## C (Fd-3m)
LDA (VWN) results
calculated E$_g$: 4.12 eV
expt.: band gap 5.33 eV (diamond)